Calculated properties

compound, symmetry, system, functional, result
LaLuCu2O2Se2, P4mm, -1.6% uniaxial strain along [100], GGA-PBEsol, lowest optical phonon at the zone centre (negative if imaginary) 54.86 cm⁻¹
ZrSn3S8, R-3m, -, HSE06+D3(BJ), formation energy -0.87 eV/atom